Relaxed structures from a DFT study of C on Si's site near the interface of SiO2 on the polar faces of 4H-SiC (model 3)

They can include metastable forms and reference structures, such as a clean host or a free molecule. Learned potentials proposed many of the starting structures, and made any amorphous part.

A periodic cell (C92H8O62Si118, charge +1, net moment 1 μB), relaxed in r2SCAN:
280
Lattice="11.0972 0 0 -0.4268 11.089 0 -0.2774 0.1456 26.3739" pbc="T T T"
C 4.127 4.499 0.59
C 3.279 7.488 0.581
C 0.042 0.056 0.736
C 8.035 0.791 0.659
C 5.033 1.528 0.683
C 1.961 2.187 0.737
C 10.131 3.015 0.714
C 7.137 3.766 0.663
C 1.157 5.224 0.728
C 6.316 6.713 0.746
C 5.513 9.65 0.664
C 9.299 5.969 0.781
C 0.336 8.177 0.777
C 8.512 8.988 0.81
C 2.419 10.415 0.828
Si 3.72 2.754 1.213
Si 2.869 5.742 1.245
Si 9.774 1.266 1.257
Si 6.741 2.03 1.292
Si 0.727 3.501 1.314
Si 8.85 4.244 1.303
Si 5.853 4.984 1.284
Si -0.103 6.459 1.347
Si 8.032 7.208 1.326
Si 5.017 7.946 1.284
Si 4.193 10.888 1.264
Si 2.033 8.662 1.355
Si 10.232 9.45 1.39
Si 7.176 10.189 1.355
Si 1.628 0.548 1.605
C 3.726 2.762 3.148
C 9.732 1.279 3.191
C 6.73 2.024 3.187
C 0.747 3.5 3.213
C 8.857 4.238 3.204
C 5.863 4.982 3.178
C 2.887 5.732 3.162
C -0.096 6.461 3.236
C 8.019 7.219 3.219
C 5.014 7.946 3.185
C 2.043 8.671 3.247
C 7.168 10.167 3.232
C 4.172 10.892 3.187
C 10.18 9.428 3.274
C 1.617 0.547 3.4
Si 6.304 0.301 3.835
Si 8.441 2.511 3.822
Si 5.439 3.258 3.799
Si 2.46 3.999 3.799
Si 10.567 4.738 3.841
Si 7.58 5.477 3.819
Si 4.59 6.219 3.803
Si 1.611 6.949 3.843
Si 6.728 8.436 3.833
Si 3.746 9.173 3.842
Si 3.347 1.051 3.869
Si 0.313 1.795 3.891
Si 9.729 7.698 3.862
Si 0.77 9.889 3.929
Si 8.882 10.656 3.86
C 6.303 0.297 5.735
C 8.438 2.514 5.729
C 5.444 3.259 5.708
C 2.463 3.998 5.708
C 10.575 4.741 5.745
C 7.582 5.477 5.725
C 4.595 6.221 5.704
C 1.612 6.956 5.74
C 6.728 8.43 5.735
C 3.744 9.177 5.748
C 3.332 1.048 5.765
C 0.324 1.789 5.781
C 9.725 7.696 5.762
C 0.765 9.903 5.811
C 8.872 10.65 5.76
Si 6.725 2.025 6.339
Si 3.744 2.777 6.348
Si 8.865 4.244 6.347
Si 5.869 4.987 6.325
Si 2.891 5.722 6.31
Si 5.02 7.939 6.348
Si 1.615 0.554 6.397
Si 9.714 1.288 6.378
Si 0.761 3.516 6.366
Si -0.09 6.465 6.368
Si 8.014 7.201 6.357
Si 2.046 8.671 6.388
Si 10.146 9.417 6.402
Si 7.159 10.152 6.363
Si 4.175 10.899 6.375
C 6.717 2.024 8.228
C 3.732 2.781 8.25
C 8.872 4.251 8.237
C 5.863 4.991 8.228
C 2.888 5.726 8.191
C 8.024 7.202 8.248
C 1.61 0.551 8.299
C 9.718 1.287 8.261
C 0.769 3.517 8.275
C -0.078 6.474 8.279
C 5.016 7.933 8.252
C 2.04 8.67 8.295
C 10.148 9.42 8.298
C 7.155 10.142 8.258
C 4.162 10.899 8.266
Si 7.154 3.755 8.831
Si 4.145 4.508 8.821
Si 3.311 7.42 8.849
Si 10.988 0.059 8.928
Si 8.005 0.788 8.858
Si 5.002 1.547 8.874
Si 2.041 2.276 8.918
Si 10.15 3.013 8.877
Si 1.209 5.244 8.853
Si 9.31 5.976 8.88
Si 6.321 6.716 8.857
Si 0.329 8.2 8.94
Si 8.444 8.919 8.916
Si 5.44 9.662 8.882
Si 2.462 10.396 8.919
C 7.987 0.782 10.73
C 7.122 3.778 10.697
C 6.342 6.721 10.737
C 10.974 0.067 10.839
C 4.961 1.583 10.765
C 2.037 2.263 10.83
C 10.176 3.034 10.761
C 3.969 4.664 10.788
C 1.424 5.31 10.839
C 9.373 5.979 10.77
C 3.251 7.195 10.831
C 8.449 8.909 10.831
C 5.401 9.629 10.77
C 2.457 10.351 10.819
C 0.326 8.219 10.862
C 2.888 5.719 10.966
Si 6.703 2.037 11.287
Si 8.876 4.262 11.321
Si 5.826 5.031 11.299
Si 1.598 0.528 11.448
Si 9.666 1.308 11.423
Si 0.805 3.533 11.436
Si 8.05 7.161 11.44
Si 5.011 7.861 11.391
Si 7.136 10.136 11.386
Si 4.15 10.9 11.405
Si 3.697 2.831 11.494
Si -0.016 6.496 11.476
Si 2.032 8.623 11.507
Si 10.135 9.445 11.519
C 6.699 2.005 13.094
C 8.897 4.264 13.143
C 5.815 4.981 13.109
C 1.593 0.581 13.325
C 9.598 1.31 13.335
C 0.723 3.535 13.321
C 5.005 7.872 13.261
C 7.124 10.12 13.254
C 4.172 10.887 13.287
C -0.061 6.489 13.384
C 8.009 7.112 13.361
C 2.072 8.694 13.443
C 3.763 2.795 13.48
C 10.137 9.462 13.476
Si 6.308 0.342 13.777
Si 0.223 1.79 13.843
Si 6.727 8.367 13.842
Si 3.339 1.021 13.941
Si 8.269 2.66 13.863
Si 5.63 3.3 13.898
Si 10.51 4.768 13.907
Si 7.512 5.266 13.88
Si 4.658 6.145 13.934
C 2.852 5.674 13.969
Si 9.697 7.685 14.016
Si 3.842 9.158 13.973
Si 8.762 10.674 13.998
Si 0.788 9.985 14.07
Si 2.365 3.873 14.198
Si 1.583 7.027 14.166
C 7.144 3.738 15.106
O 6.429 0.576 15.388
O 0.028 1.809 15.449
O 10.253 4.849 15.539
O 5.105 5.987 15.505
H 9.683 7.643 15.495
O 6.701 8.314 15.466
O 3.372 0.842 15.566
O 4.21 9.13 15.603
O 8.441 10.71 15.627
O 0.994 10.212 15.708
O 1.995 3.502 15.785
O 1.511 7.329 15.786
H 7.147 3.746 16.192
Si 5.549 8.782 16.51
Si 7.099 11.14 16.459
Si 2.366 0.12 16.615
Si 0.906 2.541 16.585
Si 10.519 4.845 17.14
Si 4.775 6.096 17.081
O 3.204 5.936 17.287
Si 1.825 6.744 17.27
O 6.287 9.995 17.288
O 1.59 1.332 17.386
O 7.901 1.241 17.462
O -0.139 3.332 17.529
O 5.239 7.582 17.545
O 0.689 5.692 17.594
O 2.721 10.486 17.812
O 5.497 4.905 17.866
O 9.337 5.531 18.009
O 1.839 7.772 18.509
Si 7.599 1.681 18.97
O 7.033 3.193 19.025
Si 5.718 4.105 19.252
O 10.496 7.642 19.44
Si 2.581 10.512 19.432
Si 9.612 6.266 19.458
O 4.46 3.163 19.636
O 6.531 0.683 19.688
O 8.996 1.615 19.785
Si 0.894 8.203 19.768
O 1.155 9.813 19.841
O 3.835 9.604 19.924
O 8.155 6.656 20.011
O 3.065 0.926 20.051
O 5.974 5.193 20.415
O 10.401 5.154 20.353
O 5.864 7.851 20.52
Si 3.842 2.164 20.766
Si 6.764 6.545 20.817
Si 4.77 8.922 21.053
O 1.312 7.626 21.23
Si 6.28 0.588 21.302
Si 9.05 1.688 21.394
O 5.023 1.527 21.676
O 2.917 3.035 21.758
O 9.399 3.186 21.848
Si 10.35 4.485 21.825
O 5.584 10.146 21.756
O 10.134 0.659 21.996
O 7.605 1.219 21.987
O 2.782 5.693 22.092
O 3.795 8.125 22.056
Si 2.454 7.267 22.32
O 0.689 4.126 22.442
O 7.12 6.418 22.394
Si 2.291 4.243 22.622
O 9.655 5.571 22.778
O 8.747 9.635 23.249
Si 8.273 6.008 23.44
Si 9.51 11.056 23.434
O 2.011 7.585 23.883
O -0.117 11.015 24.104
O 2.709 4.187 24.205
O 8.689 7.283 24.326
Si 8.069 8.744 24.418
O 9.043 0.832 24.459
O 7.782 4.917 24.499
O 6.462 8.617 24.519
O 5.287 4.132 24.595
O 7.153 2.432 24.653
O 3.967 9.112 24.68
O 5.968 11.106 24.655
O 4.091 6.408 24.751
Si 3.178 7.731 25.049
Si 3.924 4.824 25.092
Si 7.602 0.993 25.175
Si 6.766 3.879 25.182
Si 5.394 9.676 25.178
Si 0.828 0.394 25.549
O 1.366 1.969 25.692
O 8.546 9.451 25.787
O 1.753 10.552 25.779
H 4.766 1.654 25.958
H 9.884 3.182 25.989
H 0.826 5.364 26.002
H 6.058 6.859 26.025
H 9.054 6.13 26.066
H 0.058 8.335 26.053

A periodic cell (C92H8O62Si118, charge +1, net moment 1 μB), relaxed in r2SCAN:
280
Lattice="11.0972 0 0 -0.4268 11.089 0 -0.2774 0.1456 26.3739" pbc="T T T"
C 4.129 4.497 0.6
C 3.277 7.485 0.585
C 0.041 0.051 0.743
C 8.037 0.786 0.667
C 5.035 1.524 0.693
C 1.963 2.182 0.747
C 10.135 3.01 0.723
C 7.141 3.764 0.671
C 1.159 5.22 0.74
C 5.512 9.645 0.671
C 9.302 5.968 0.785
C 6.318 6.709 0.755
C 0.338 8.172 0.789
C 8.514 8.98 0.814
C 2.418 10.409 0.837
Si 3.721 2.751 1.223
Si 9.777 1.261 1.267
Si 6.744 2.026 1.299
Si 0.731 3.496 1.327
Si 8.855 4.241 1.31
Si 5.856 4.981 1.294
Si 2.871 5.739 1.256
Si 8.034 7.204 1.337
Si 5.016 7.941 1.291
Si 4.193 10.883 1.273
Si -0.1 6.455 1.36
Si 2.033 8.656 1.368
Si 10.233 9.445 1.4
Si 7.179 10.182 1.361
Si 1.627 0.542 1.614
C 9.738 1.273 3.2
C 6.736 2.018 3.193
C 3.73 2.757 3.158
C 0.754 3.496 3.226
C 8.864 4.234 3.21
C 5.868 4.978 3.188
C 2.892 5.727 3.174
C -0.09 6.457 3.25
C 8.024 7.215 3.229
C 5.016 7.938 3.194
C 7.173 10.158 3.239
C 4.176 10.883 3.194
C 2.046 8.663 3.261
C 10.183 9.423 3.284
C 1.618 0.54 3.409
Si 6.308 0.294 3.84
Si 8.448 2.506 3.828
Si 5.446 3.251 3.805
Si 2.466 3.997 3.816
Si 7.587 5.472 3.825
Si 4.592 6.212 3.819
Si 6.728 8.428 3.846
Si 3.351 1.042 3.873
Si 0.319 1.793 3.904
Si 10.575 4.733 3.854
Si 1.618 6.94 3.864
Si 9.734 7.693 3.876
Si 3.75 9.163 3.855
Si 0.775 9.882 3.942
Si 8.886 10.65 3.869
C 6.31 0.288 5.739
C 8.448 2.509 5.734
C 5.454 3.25 5.71
C 2.473 3.993 5.727
C 7.595 5.473 5.726
C 4.599 6.21 5.723
C 3.338 1.034 5.763
C 0.332 1.79 5.797
C 10.586 4.738 5.758
C 1.624 6.944 5.767
C 9.732 7.691 5.777
C 6.726 8.421 5.753
C 3.748 9.164 5.76
C 0.771 9.895 5.825
C 8.877 10.645 5.77
Si 6.735 2.017 6.341
Si 3.753 2.761 6.347
Si 5.885 4.978 6.327
Si 1.622 0.549 6.402
Si 9.722 1.284 6.385
Si 0.773 3.521 6.391
Si 8.877 4.24 6.35
Si 2.903 5.711 6.356
Si -0.08 6.46 6.391
Si 8.019 7.194 6.366
Si 5.015 7.925 6.376
Si 2.052 8.661 6.413
Si 10.152 9.413 6.412
Si 7.162 10.144 6.372
Si 4.181 10.886 6.376
C 6.733 2.012 8.23
C 3.746 2.751 8.227
C 8.89 4.247 8.24
C 5.892 4.98 8.212
C 1.615 0.55 8.305
C 9.727 1.284 8.269
C 0.785 3.531 8.307
C 2.911 5.703 8.256
C -0.065 6.472 8.301
C 8.028 7.197 8.26
C 5.001 7.913 8.29
C 2.046 8.658 8.322
C 10.15 9.421 8.311
C 7.159 10.134 8.269
C 4.17 10.88 8.264
Si 7.174 3.745 8.825
Si 4.191 4.463 8.837
Si 10.996 0.06 8.934
Si 8.016 0.779 8.868
Si 5.017 1.526 8.86
Si 2.058 2.281 8.915
Si 10.164 3.01 8.88
Si 1.237 5.266 8.937
Si 9.319 5.974 8.881
Si 6.32 6.701 8.865
Si 3.29 7.388 8.946
Si 8.448 8.914 8.923
Si 5.443 9.643 8.888
Si 2.468 10.394 8.914
Si 0.329 8.201 8.951
C 8.007 0.767 10.749
C 5.006 1.518 10.748
C 7.19 3.745 10.694
C 4.3 4.354 10.68
C 6.326 6.71 10.747
C 2.058 2.296 10.828
C 10.187 3.024 10.762
C 9.348 5.981 10.775
C 8.453 8.909 10.844
C 5.41 9.611 10.776
C 2.459 10.394 10.814
C -0.114 0.075 10.853
C 1.374 5.347 10.911
C 3.202 7.238 10.926
C 0.322 8.227 10.881
Si 6.726 2.02 11.292
Si 8.894 4.248 11.317
Si 5.91 4.984 11.304
Si 9.677 1.309 11.447
Si 0.785 3.549 11.434
Si 8.032 7.168 11.447
Si 4.994 7.869 11.414
Si 7.139 10.127 11.4
Si 4.17 10.884 11.397
Si 1.601 0.567 11.451
Si 3.768 2.768 11.463
Si -0.091 6.523 11.508
Si 2.01 8.715 11.521
Si 10.133 9.459 11.534
C 2.574 5.988 11.601
C 6.703 2.011 13.105
C 8.883 4.268 13.132
C 5.84 5.006 13.115
C 2.811 5.76 13.134
C 1.597 0.621 13.333
C 0.685 3.541 13.288
C 5.011 7.902 13.27
C 7.125 10.117 13.275
C 4.181 10.907 13.274
C 9.606 1.318 13.385
C 3.785 2.817 13.424
C -0.078 6.508 13.42
C 8.021 7.124 13.369
C 2.06 8.769 13.429
C 10.146 9.481 13.498
Si 6.313 0.346 13.79
Si 4.58 6.161 13.773
Si 3.356 1.056 13.917
Si 0.231 1.825 13.87
Si 8.265 2.673 13.878
Si 5.634 3.324 13.892
Si 10.478 4.767 13.9
Si 7.519 5.285 13.889
Si 6.726 8.358 13.855
Si 2.369 3.958 13.953
Si 1.634 7.054 14.009
Si 9.693 7.711 14.047
Si 3.841 9.193 13.968
Si 8.761 10.672 14.021
Si 0.791 10.039 14.093
C 7.138 3.755 15.114
O 6.436 0.546 15.407
O 4.587 5.859 15.389
O 3.445 0.878 15.534
O 0.126 1.96 15.482
O 10.114 4.775 15.513
H 9.675 7.673 15.528
O 6.662 8.196 15.473
O 2.091 3.749 15.602
O 1.952 7.189 15.61
O 4.209 9.175 15.589
O 8.435 10.648 15.65
O 1.016 10.303 15.731
H 7.139 3.747 16.199
Si 1.091 2.759 16.507
Si 5.504 8.706 16.491
Si 7.084 11.067 16.478
Si 2.419 0.229 16.607
Si 4.577 5.965 17.009
Si 10.482 4.945 17.081
Si 1.847 6.792 17.192
O 1.779 1.554 17.319
O 0.426 6.122 17.267
O 6.269 9.898 17.282
O 5.1 7.454 17.427
O 7.902 1.157 17.483
O 0.152 3.589 17.524
O 3.062 5.791 17.52
O 5.423 4.793 17.703
O 2.724 10.571 17.817
O 9.306 5.464 18.062
O 1.843 7.866 18.396
O 7.01 3.177 18.942
Si 7.586 1.669 18.964
Si 5.693 4.095 19.144
O 10.527 7.636 19.42
Si 2.588 10.54 19.436
Si 9.633 6.266 19.47
O 4.453 3.171 19.622
O 6.516 0.69 19.701
Si 0.924 8.22 19.709
O 8.98 1.638 19.786
O 1.161 9.832 19.823
O 3.839 9.615 19.912
O 8.193 6.692 20.037
O 3.065 0.939 20.08
O 5.969 5.251 20.234
O 10.448 5.168 20.357
O 5.892 7.887 20.501
Si 3.844 2.188 20.771
Si 6.763 6.553 20.769
Si 4.784 8.94 21.043
O 1.385 7.622 21.151
Si 6.274 0.612 21.317
Si 9.05 1.699 21.396
O 5.027 1.563 21.686
O 2.912 3.054 21.757
O 9.418 3.193 21.841
Si 10.362 4.498 21.828
O 5.574 10.169 21.763
O 10.125 0.66 21.997
O 7.604 1.241 21.993
O 3.829 8.126 22.049
O 2.802 5.697 22.095
Si 2.481 7.275 22.295
O 7.067 6.33 22.35
O 0.693 4.152 22.47
Si 2.296 4.257 22.635
O 9.631 5.583 22.751
O 8.74 9.639 23.253
Si 8.236 5.988 23.409
Si 9.505 11.058 23.439
O 2.019 7.599 23.853
O -0.122 11.02 24.108
O 2.712 4.19 24.215
O 8.637 7.273 24.284
Si 8.054 8.742 24.413
O 9.037 0.832 24.465
O 7.786 4.899 24.488
O 6.447 8.624 24.516
O 5.289 4.141 24.604
O 7.141 2.426 24.662
O 3.956 9.12 24.686
O 5.961 11.107 24.664
O 4.084 6.412 24.757
Si 3.17 7.736 25.044
Si 3.925 4.828 25.105
Si 7.598 0.991 25.186
Si 6.766 3.877 25.189
Si 5.384 9.679 25.186
Si 0.827 0.39 25.557
O 1.368 1.964 25.702
O 8.55 9.424 25.787
O 1.749 10.544 25.787
H 4.765 1.651 25.967
H 9.892 3.177 25.998
H 0.827 5.359 26.015
H 6.062 6.856 26.033
H 9.058 6.132 26.069
H 0.06 8.33 26.065

A periodic cell (C92H8O62Si118, charge +2), relaxed in r2SCAN:
280
Lattice="11.0972 0 0 -0.4268 11.089 0 -0.2774 0.1456 26.3739" pbc="T T T"
C 4.127 4.504 0.586
C 3.279 7.496 0.576
C 0.037 0.053 0.732
C 8.032 0.791 0.656
C 5.032 1.532 0.676
C 1.967 2.172 0.715
C 10.132 3.011 0.71
C 7.138 3.767 0.659
C 1.16 5.22 0.722
C 6.313 6.714 0.741
C 5.512 9.652 0.661
C 9.299 5.968 0.775
C 0.334 8.176 0.768
C 8.509 8.984 0.798
C 2.422 10.428 0.809
Si 3.725 2.766 1.214
Si 2.87 5.747 1.246
Si 9.76 1.266 1.262
Si 6.741 2.035 1.29
Si 0.716 3.507 1.323
Si 8.844 4.247 1.304
Si 5.852 4.987 1.283
Si -0.109 6.458 1.347
Si 8.026 7.208 1.325
Si 5.015 7.95 1.283
Si 4.2 10.894 1.267
Si 2.024 8.659 1.357
Si 10.221 9.446 1.392
Si 7.172 10.191 1.354
Si 1.604 0.544 1.615
C 3.723 2.762 3.143
C 9.731 1.277 3.189
C 6.729 2.023 3.184
C 0.75 3.497 3.209
C 8.858 4.237 3.201
C 5.863 4.982 3.176
C 2.887 5.735 3.16
C -0.095 6.461 3.231
C 8.019 7.218 3.215
C 5.013 7.947 3.182
C 2.042 8.676 3.241
C 7.168 10.165 3.229
C 4.171 10.893 3.185
C 10.178 9.427 3.27
C 1.615 0.546 3.4
Si 6.302 0.302 3.837
Si 8.437 2.512 3.827
Si 5.439 3.26 3.802
Si 2.461 4.003 3.806
Si 10.563 4.74 3.846
Si 7.577 5.478 3.824
Si 4.59 6.221 3.807
Si 1.61 6.95 3.847
Si 6.725 8.436 3.836
Si 3.747 9.174 3.845
Si 3.348 1.053 3.872
Si 0.307 1.796 3.899
Si 9.725 7.698 3.866
Si 0.765 9.888 3.937
Si 8.877 10.655 3.865
C 6.302 0.295 5.732
C 8.438 2.513 5.727
C 5.442 3.258 5.706
C 2.463 3.998 5.709
C 10.575 4.74 5.743
C 7.581 5.476 5.723
C 4.594 6.22 5.704
C 1.611 6.956 5.738
C 6.727 8.428 5.734
C 3.743 9.176 5.745
C 3.331 1.048 5.763
C 0.323 1.79 5.781
C 9.724 7.695 5.76
C 0.764 9.903 5.811
C 8.871 10.649 5.759
Si 6.724 2.023 6.343
Si 5.868 4.986 6.332
Si 2.892 5.722 6.32
Si 1.615 0.554 6.404
Si 9.714 1.287 6.383
Si 3.743 2.777 6.356
Si 0.762 3.516 6.374
Si 8.865 4.243 6.351
Si -0.089 6.465 6.375
Si 8.013 7.2 6.362
Si 5.018 7.937 6.354
Si 2.046 8.67 6.395
Si 10.146 9.416 6.408
Si 7.158 10.15 6.367
Si 4.175 10.898 6.379
C 6.716 2.023 8.226
C 3.731 2.781 8.25
C 8.872 4.25 8.235
C 5.862 4.99 8.228
C 2.887 5.725 8.196
C 8.023 7.201 8.248
C 1.609 0.551 8.3
C 9.718 1.286 8.26
C 0.769 3.517 8.274
C -0.079 6.473 8.277
C 5.014 7.932 8.252
C 2.04 8.669 8.294
C 10.147 9.419 8.298
C 7.154 10.141 8.257
C 4.161 10.898 8.265
Si 7.154 3.754 8.834
Si 4.143 4.507 8.837
Si 10.989 0.058 8.933
Si 8.005 0.786 8.862
Si 5.001 1.545 8.879
Si 2.041 2.276 8.924
Si 10.151 3.012 8.88
Si 1.21 5.244 8.867
Si 9.311 5.976 8.884
Si 6.319 6.715 8.863
Si 3.309 7.418 8.864
Si 0.33 8.198 8.946
Si 8.445 8.917 8.921
Si 5.439 9.659 8.886
Si 2.463 10.394 8.923
C 7.988 0.779 10.73
C 7.123 3.775 10.696
C 6.34 6.72 10.738
C 10.975 0.066 10.839
C 4.961 1.581 10.766
C 2.038 2.265 10.832
C 10.176 3.032 10.761
C 3.973 4.659 10.791
C 1.418 5.309 10.834
C 9.371 5.978 10.769
C 3.252 7.201 10.832
C 8.449 8.907 10.832
C 5.401 9.628 10.77
C 2.456 10.353 10.818
C 0.327 8.217 10.862
C 2.886 5.719 11.007
Si 6.704 2.037 11.291
Si 8.873 4.262 11.324
Si 5.824 5.029 11.304
Si 9.665 1.308 11.429
Si 0.802 3.538 11.441
Si 8.047 7.159 11.444
Si 5.007 7.86 11.397
Si 7.134 10.133 11.391
Si 4.15 10.899 11.41
Si 1.599 0.531 11.454
Si 3.701 2.834 11.501
Si -0.018 6.492 11.48
Si 2.035 8.625 11.513
Si 10.135 9.444 11.525
C 6.7 2.001 13.096
C 8.898 4.26 13.144
C 5.819 4.978 13.109
C 1.594 0.581 13.327
C 9.598 1.307 13.336
C 0.72 3.535 13.319
C 5.006 7.868 13.263
C 7.124 10.114 13.256
C 4.173 10.885 13.288
C -0.06 6.488 13.383
C 8.013 7.108 13.362
C 2.075 8.695 13.441
C 3.766 2.795 13.48
C 10.14 9.461 13.477
Si 6.308 0.338 13.783
Si 0.225 1.794 13.848
Si 6.725 8.361 13.847
Si 3.34 1.023 13.946
Si 8.268 2.661 13.871
Si 5.63 3.3 13.902
Si 10.511 4.771 13.913
Si 7.508 5.267 13.888
C 2.852 5.671 13.902
Si 4.639 6.138 13.928
Si 9.701 7.683 14.021
Si 3.843 9.155 13.977
Si 8.763 10.67 14.003
Si 1.601 7.014 14.149
Si 0.793 9.983 14.076
Si 2.371 3.894 14.189
C 7.145 3.736 15.111
O 6.435 0.575 15.391
O 0.026 1.815 15.452
O 10.241 4.849 15.539
O 5.096 5.975 15.498
H 9.685 7.642 15.5
O 6.703 8.307 15.468
O 3.379 0.842 15.567
O 4.214 9.131 15.604
O 8.443 10.704 15.629
O 1 10.214 15.71
O 1.995 3.511 15.774
O 1.528 7.318 15.77
H 7.145 3.74 16.197
Si 5.551 8.775 16.513
Si 7.102 11.134 16.465
Si 2.37 0.125 16.619
Si 0.912 2.551 16.582
Si 10.515 4.848 17.141
Si 4.771 6.086 17.078
O 3.201 5.928 17.297
Si 1.828 6.744 17.262
O 6.288 9.989 17.29
O 1.598 1.341 17.382
O 7.907 1.237 17.463
O -0.133 3.339 17.528
O 5.238 7.572 17.541
O 0.68 5.706 17.586
O 2.726 10.492 17.816
O 5.499 4.896 17.858
O 9.331 5.529 18.011
O 1.838 7.782 18.493
Si 7.603 1.682 18.969
O 7.034 3.191 19.024
Si 5.718 4.103 19.248
O 10.497 7.644 19.437
Si 2.583 10.513 19.435
Si 9.612 6.269 19.455
O 4.46 3.164 19.637
O 6.541 0.68 19.691
O 9 1.624 19.786
Si 0.896 8.205 19.756
O 1.157 9.813 19.844
O 3.837 9.605 19.927
O 8.159 6.661 20.016
O 3.068 0.925 20.06
O 5.975 5.194 20.41
O 10.402 5.157 20.353
O 5.864 7.852 20.525
Si 3.848 2.163 20.767
Si 6.764 6.545 20.813
Si 4.773 8.925 21.054
O 1.319 7.62 21.217
Si 6.286 0.588 21.303
Si 9.053 1.696 21.392
O 5.032 1.53 21.679
O 2.925 3.032 21.767
Si 10.353 4.489 21.822
O 5.586 10.147 21.764
O 9.4 3.189 21.858
O 10.141 0.668 21.997
O 7.614 1.213 21.994
O 2.793 5.694 22.098
O 3.797 8.131 22.065
Si 2.457 7.268 22.307
O 0.692 4.129 22.442
O 7.119 6.414 22.394
Si 2.293 4.244 22.616
O 9.664 5.574 22.783
O 8.738 9.636 23.245
Si 8.276 6.009 23.432
Si 9.504 11.054 23.422
O 2.01 7.584 23.878
O -0.121 11.001 24.103
O 2.704 4.19 24.208
O 8.684 7.282 24.33
Si 8.063 8.74 24.409
O 9.053 0.826 24.47
O 7.788 4.922 24.502
O 6.457 8.617 24.523
O 5.287 4.13 24.596
O 7.161 2.435 24.652
O 3.957 9.124 24.685
O 5.967 11.11 24.655
O 4.099 6.413 24.756
Si 3.179 7.732 25.032
Si 3.924 4.826 25.08
Si 7.605 0.994 25.166
Si 6.77 3.883 25.171
Si 5.39 9.681 25.169
Si 0.805 0.387 25.543
O 1.384 1.961 25.702
O 8.544 9.447 25.783
O 1.769 10.594 25.784
H 4.766 1.658 25.951
H 9.884 3.18 25.985
H 0.829 5.357 25.996
H 6.055 6.861 26.02
H 0.05 8.333 26.044
H 9.05 6.131 26.06
